Calculated properties

Task: estimate the DFT (r2SCAN) result for a free-standing 2D crystal of Hf2S4Te2V.
Answer: unit-cell parameter a 3.554 Å, unit-cell edge length b 19.43 Å and thickness d from the bottommost to the topmost atom 3.693 Å

Q: What does r2SCAN+D3(BJ) give for PdF4 (space group Cmce)?
A: The unit-cell parameter a is 5.403 Å, the unit-cell edge length b is 9.524 Å, the lattice parameter c is 4.623 Å, the calculated density is 5.093 g/cm^3, the mean nearest-neighbour distance is 1.913 Å and the mean layer spacing is 4.762 Å.